Calculated properties

polar orthorhombic (Pca21) ZrO2 with Y on 6.25% of the cation sites and compensating vacancies on 1.56% of the O sites, with the dopants filling adjacent cation planes in turn, normal to the polar phase's c axis, stress-free, Zr30Y2O63 cell, uniform polarization reversal with oxygen crossing the cation planes, through Pbcm
functional: HSE06 on r²SCAN+rVV10 geometries
remark: not checked against measurements
polarization switching barrier: 175.0 meV per formula unit

polar orthorhombic (Pca21) HfO2 with La on 6.25% of the cation sites and compensating vacancies on 1.56% of the O sites, stress-free, one quasi-random Hf30La2O63 cell, uniform polarization reversal with oxygen crossing the cation planes, through Pbcm
functional: DFT (LDA)
remark: not checked against measurements
polarization switching barrier: 150.8 meV per formula unit
end-point energy difference of the switching path (final minus initial) at fixed dopant arrangement: 5.1 meV per formula unit
spontaneous polarization Ps (half the switched charge along c): 66.2 μC/cm²

Zn-doped wurtzite GaN with 6.25% cation substitution and compensating N vacancies on 2.08% of N sites, unstressed, one Ga₄₅Zn₃N₄₇ SQS, +P to −P along the lowest unconstrained path located, 48 f.u. switched
functional: DFT-r2SCAN
remark: not checked against measurements
polarization switching barrier: 103.9 meV per formula unit

polar o-phase of Hf₀.₅Zr₀.₅O₂ (Pca2₁), (001) film biaxially strained by -2%, one Hf₁₆Zr₁₆O₆₄ SQS, P reversal in 32 f.u., lowest path found, path unconstrained
functional: DFT-r2SCAN
remark: not checked against measurements; the path passes a structure below both polar states
polarization switching barrier: 30.1 meV per formula unit

wurtzite-type AlN with scandium substituted on 37.5% of the cation sites, stress-free, one Al₃₀Sc₁₈N₄₈ SQS, homogeneous ferroelectric reversal along the path through the layered-hexagonal nonpolar reference
functional: DFT-r2SCAN
remark: not checked against measurements; probably an upper bound
polarization switching barrier: 72.6 meV per formula unit

charge-compensated Y/Si co-doped polar orthorhombic HfO₂ (Pca2_1) with Y on 6.25% and Si on 3.12% of cation sites and vacancies on 1.56% of O sites, zero external stress, single Hf₂₉Y₂SiO₆₃ SQS cell, concerted ferroelectric switching by O migration across the cation layers via Pbcm
functional: DFT-r2SCAN
remark: not checked against measurements
polarization switching barrier: 164.1 meV per formula unit
end-point energy difference of the switching path (final minus initial) at fixed dopant arrangement: 9.9 meV per formula unit
spontaneous polarization Ps (half the switched charge along c): 71.7 μC/cm²

wurtzite-type Al₀.₇₅Sc₀.₂₅N with boron substituted on 8.33% of the cation sites, stress-free, one Al₃₂Sc₁₂B₄N₄₈ SQS, homogeneous ferroelectric reversal along the path through the layered-hexagonal nonpolar reference
functional: DFT-r2SCAN
remark: not checked against measurements
polarization switching barrier: 174.3 meV per formula unit
end-point energy difference of the switching path (final minus initial) at fixed dopant arrangement: 12.4 meV per formula unit

wurtzite-structure GaN, (0001) film, +2% biaxial strain, homogeneous polarization switching via the h-BN-like structure
functional: r²SCAN+rVV10
remark: not checked against measurements
polarization switching barrier: 486.6 meV per formula unit

wurtzite AlN with Zn on 8.33% of the cation sites and Si on 8.33% of the cation sites, (0001) film at -3% biaxial strain, one quasi-random Al40Zn4Si4N48 cell, lowest unconstrained path found for polarization reversal in 48 formula units
functional: HSE06 on r²SCAN+rVV10 geometries
remark: not checked against measurements
polarization switching barrier: 92.9 meV per formula unit

polar o-ZrO₂ with 6.25% of the cations replaced by Sc and 1.56% of the O sites left vacant as compensation, Zr₃₀Sc₂O₆₃ SQS (one configuration), (001) film strained biaxially by -3%, collective polarization reversal, o-t-o path
functional: DFT (LDA)
remark: not checked against measurements
polarization switching barrier: 22.9 meV per formula unit
end-point energy difference of the switching path (final minus initial) at fixed dopant arrangement: 5.1 meV per formula unit
spontaneous polarization Ps (half the switched charge along c): 59.3 μC/cm²

hexagonal wurtzite GaN containing scandium on 50% of cation sites, arranged as whole columns along [0001], zero stress, Ga₂₄Sc₂₄N₄₈ supercell, lowest-energy unconstrained polarization switching path found for 48 formula units
functional: DFT (LDA)
remark: not checked against measurements
polarization switching barrier: 52.0 meV per formula unit

Ce-doped polar orthorhombic (Pca2_1) HfO₂ with Ce on 12.5% of cation sites, the dopants filling adjacent cation planes normal to the polar phase's c axis in turn, polarization flipped uniformly in a stress-free Hf₂₈Ce₄O₆₄ cell, polar layers and nonpolar spacers trading roles
functional: DFT-PBEsol
remark: not checked against measurements; another path to the same state is lower
polarization switching barrier: 70.8 meV per formula unit

polar o-ZrO₂ with 6.25% of the cations replaced by In and 1.56% of the O sites left vacant as compensation, zero stress, one Zr₃₀In₂O₆₃ SQS supercell, coherent switching path through the t-phase
functional: DFT (LDA)
remark: not checked against measurements
polarization switching barrier: 26.4 meV per formula unit
end-point energy difference of the switching path (final minus initial) at fixed dopant arrangement: 1.3 meV per formula unit
spontaneous polarization Ps (half the switched charge along c): 51.9 μC/cm²

polar o-Hf₀.₅Zr₀.₅O₂ co-doped with cation-site Al (3.12%) and anion-site F (1.56%), fully relaxed at zero stress, one Zr₁₆Hf₁₅AlO₆₃F special quasirandom structure, uniform switching path that exchanges the polar and spacer layers
functional: HSE06 on r²SCAN+rVV10 geometries
remark: not checked against measurements; may be too low, as this method's own top may lie elsewhere; another path to the same state is lower
polarization switching barrier: 41.5 meV per formula unit

polar orthorhombic (Pca21) ZrO2 with Ce on 3.12% of the cation sites, stress-free, one quasi-random Zr31CeO64 cell, uniform polarization reversal with oxygen crossing the cation planes, through Pbcm
functional: HSE06 on r²SCAN+rVV10 geometries
remark: not checked against measurements
polarization switching barrier: 162.9 meV per formula unit

polar Pca2₁ phase of ZrO₂ with 3.12 cat.% La and 3.12 cat.% Ta, unstressed, one Zr₃₀LaTaO₆₄ SQS, +P to −P along the lowest unconstrained path located, 32 f.u. switched
functional: DFT (LDA)
remark: not checked against measurements
polarization switching barrier: 26.2 meV per formula unit